Computed values

DFT-PBEsol predicts that D022 NbGa3 has a room-temperature resistivity of 24.2 μΩ cm.